Computed values

Within LDA, C substituting for N (C_N) (site 1 of 2) in monoclinic AsF4N2P [Cm] (sublattice concentration 1/6) is found to have a total magnetization of the cell of 1 Bohr magnetons and a largest local spin magnetic moment μ_spin of 0.253 Bohr magnetons. Pt substituting for Ni (Pt_Ni) (next to 4 Ga and 8 Ni) in tetragonal GaNi6Si [P4/mmm] (sublattice concentration 1/24) was studied in revTPSS, where its total magnetization of the cell equals 4.423 Bohr magnetons and its largest local spin magnetic moment μ_spin equals 0.245 Bohr magnetons. Cd substituting for Li (Cd_Li) in α-lithium aluminum oxide (sublattice concentration 1/16) was studied in LDA, where its total magnetization of the cell equals 0.924 Bohr magnetons and its largest local spin magnetic moment μ_spin equals 0.246 Bohr magnetons. Zn substituting for Li (Zn_Li) (9-fold site) in hexagonal lithium phosphide (+2% biaxial strain in the (0001) plane, 1/54 doping) was studied in PBEsol (remark: doubtful), where its total magnetization of the cell equals 0.250 Bohr magnetons and its largest local spin magnetic moment μ_spin equals 0.011 Bohr magnetons. Zn substituting for Ni (Zn_Ni) in rhombohedral Al3CoNi [R3m] (with 25% zinc) was studied in PBEsol (remark: doubtful), where its total magnetization of the cell equals 3.834 Bohr magnetons. A neutral Bi-on-Sc antisite defect (Bi_Sc) (site 1 of 2) in rhombohedral BiFeO6Sc2 [R3] (40-atom host supercell) was studied in PBE, where its total magnetization of the cell equals 20 Bohr magnetons and its largest local spin magnetic moment μ_spin equals 3.941 Bohr magnetons. Within PBEsol, a neutral vacancy on the Ti sublattice (V_Ti) (site 2 of 2) in orthorhombic ordered Hf0.25Ti0.75O2 [Cmmm] (24-atom host supercell) (remark: doubtful: the moment doesn't fit the electron count, so bands are partly filled on this k-mesh) is found to have a total magnetization of the cell of 3.657 Bohr magnetons and a largest local spin magnetic moment μ_spin of 0.343 Bohr magnetons. Within PBEsol, In substituting for Ti (In_Ti) (site 1 of 2) in orthorhombic HfSe8Ti2Zr [Pmm2] (sublattice concentration 1/4) (remark: doubtful) is found to have a total magnetization of the cell of 0.095 Bohr magnetons and a largest local spin magnetic moment μ_spin of 0.019 Bohr magnetons. Within PBEsol, Ga substituting for Si (Ga_Si) (site 2 of 2) in monoclinic GeN4Si2 [P21/m] (sublattice concentration 1/8) (remark: doubtful) is found to have a total magnetization of the cell of 0.002 Bohr magnetons and a largest local spin magnetic moment μ_spin of 0.000 Bohr magnetons. Within PBE, Sb substituting for Zr (Sb_Zr) in tetragonal F2SeZr [P4/mmm] (sublattice concentration 1/8) (remark: doubtful) is found to have a total magnetization of the cell of 0.106 Bohr magnetons and a largest local spin magnetic moment μ_spin of 0.023 Bohr magnetons. Within PBEsol, Sb substituting for Zr in Ba2TiZrO6 [Fm-3m] (1 in 4) (remark: doubtful) is found to have a total magnetization of the cell of 0.180 Bohr magnetons and a largest local spin magnetic moment μ_spin of 0.056 Bohr magnetons. Tl substituting for Hg (Tl_Hg) in trigonal Cd2HgTe3 [P3m1] (sublattice concentration 1/4) was studied in HSE06 (remark: doubtful), where its total magnetization of the cell equals 0.500 Bohr magnetons and its largest local spin magnetic moment μ_spin equals 0.102 Bohr magnetons. Ga substituting for Mn (Ga_Mn) in rhombohedral manganese selenide (MnSe) [R-3m] (sublattice concentration 1/14) was studied in PBE+U, where its total magnetization of the cell equals 4 Bohr magnetons and its largest local spin magnetic moment μ_spin equals 4.544 Bohr magnetons. Within r²SCAN+rVV10, Al substituting for Ge (site 2 of 4) in Ge2SiN4 [Pm] (1 in 8) (remark: doubtful: the moment doesn't fit the electron count, so bands are partly filled on this k-mesh) is found to have a total magnetization of the cell of 0.576 Bohr magnetons and a largest local spin magnetic moment μ_spin of 0.183 Bohr magnetons. Within HSEsol, Fe substituting for In (site 2 of 5) in In5N2As3 [Cm] (1 in 15) is found to have a total magnetization of the cell of 4.386 Bohr magnetons and a largest local spin magnetic moment μ_spin of 3.682 Bohr magnetons. Ir substituting for Pd (Ir_Pd) in vacancy-ordered double perovskite Cs2I6Pd (sublattice concentration 1/4) was studied in PBE (remark: doubtful), where its total magnetization of the cell equals 0.000 Bohr magnetons and its largest local spin magnetic moment μ_spin equals 0.000 Bohr magnetons. Within LDA, Cd substituting for Cr (Cd_Cr) in tetragonal AlCr4CuS8 [I-4m2] (sublattice concentration 1/8) is found to have a total magnetization of the cell of 20 Bohr magnetons and a largest local spin magnetic moment μ_spin of 3.209 Bohr magnetons. Within PBE, As substituting for S (As_S) (site 3 of 4) in trigonal ordered Cd0.25Zn0.75S [P3m1] (sublattice concentration 1/16) (remark: doubtful: the moment doesn't fit the electron count, so bands are partly filled on this k-mesh) is found to have a total magnetization of the cell of 0.780 Bohr magnetons and a largest local spin magnetic moment μ_spin of 0.215 Bohr magnetons. Within r2SCAN, a neutral native O interstitial (O_i) in thortveitite-type magnesium pyroarsenate [C2/m] (33-atom host supercell) is found to have a total magnetization of the cell of 2 Bohr magnetons. A neutral vacancy on the Si sublattice (V_Si) in epsilon-iron monosilicide (32-atom host supercell) was studied in r2SCAN (remark: doubtful: the moment doesn't fit the electron count, so bands are partly filled on this k-mesh), where its total magnetization of the cell equals 21.15 Bohr magnetons and its largest local spin magnetic moment μ_spin equals 1.993 Bohr magnetons. F substituting for O (F_O) (next to 1 Hf and 2 Ti) in tetragonal ordered Hf0.5Ti0.5O2 [I-4m2] (sublattice concentration 1/20) was studied in PBE (remark: doubtful), where its total magnetization of the cell equals 0.111 Bohr magnetons and its largest local spin magnetic moment μ_spin equals 0.023 Bohr magnetons. Within PBE+D3(BJ), Cl substituting for S (Cl_S) in trigonal HfSSe [P3m1] (sublattice concentration 1/9) (remark: doubtful) is found to have a total magnetization of the cell of 0.145 Bohr magnetons and a largest local spin magnetic moment μ_spin of 0.010 Bohr magnetons. Within LDA, O substituting for F (O_F) (1-fold site) in tetragonal tin(IV) fluoride (SnF4) [I4/mmm] (biaxial ε∥ = +0.8% on (001), 5% O) is found to have a total magnetization of the cell of 1 Bohr magnetons. C substituting for N (C_N) (site 5 of 8) in monoclinic ordered Si1.5Ge1.5N4 [Pm] (with 12.5% carbon) was studied in PBE+D3, where its total magnetization of the cell equals 1 Bohr magnetons and its largest local spin magnetic moment μ_spin equals 0.838 Bohr magnetons. Br substituting for Se (Br_Se) (site 1 of 5) in monoclinic Ga2In6S3Se5 [Pm] (with 20% bromine) was studied in AM05 (remark: doubtful), where its total magnetization of the cell equals 0.459 Bohr magnetons and its largest local spin magnetic moment μ_spin equals 0.034 Bohr magnetons. Within PBE, the neutral Li interstitial (Li_i) in rhombohedral yttria (Y2O3) [R-3c] (30-atom host supercell) is found to have a total magnetization of the cell of 1 Bohr magnetons and a largest local spin magnetic moment μ_spin of 0.474 Bohr magnetons. A neutral Zn-on-S antisite defect (Zn_S) in tetragonal ordered ZnS0.5Se0.5 [P-4m2] (32-atom host supercell) was studied in HSE06@PBE (remark: doubtful), where its total magnetization of the cell equals 2 Bohr magnetons. A neutral V-on-Bi antisite (site 2 of 2) in Bi2VAsO8 [C2] (24-atom cell) was studied in PBE, where its total magnetization of the cell equals 2 Bohr magnetons. Sn substituting for As (Sn_As) (next to 1 Al and 3 In) in rhombohedral ordered In0.5Al0.5As [R3m] (with 25% tin) was studied in HSE06 (remark: doubtful), where its total magnetization of the cell equals 0.000 Bohr magnetons and its largest local spin magnetic moment μ_spin equals 0.000 Bohr magnetons. A neutral Sc vacancy in Sc4InN5 [I4/m] (30-atom cell) was studied in PBEsol (remark: doubtful), where its total magnetization of the cell equals 0.233 Bohr magnetons and its largest local spin magnetic moment μ_spin equals 0.035 Bohr magnetons. Within PBEsol, S substituting for I (S_I) in orthorhombic potassium tetrafluoroiodate (KIF4) [Fmmm] (sublattice concentration 1/4) is found to have a total magnetization of the cell of 1 Bohr magnetons and a largest local spin magnetic moment μ_spin of 0.404 Bohr magnetons. Nb substituting for Ti (Nb_Ti) in orthorhombic ordered Zr0.5Ti0.5O2 [Pmn21] (sublattice concentration 1/4) was studied in PBE (remark: doubtful), where its total magnetization of the cell equals 0.185 Bohr magnetons and its largest local spin magnetic moment μ_spin equals 0.055 Bohr magnetons.